Computed values

At the DFT-PBEsol level, a neutral C interstitial in HfZrTiN3 [P3m1] (24-atom cell) shows a max. displacement of host atoms of 1.282 Å.
At the DFT-PBEsol level, neutral Cu at an interstitial site (Cu_i) in ordered Sn0.5Ge2Si0.5N4 [Pm] (28-atom cell) shows a max. displacement of host atoms of 0.646 Å.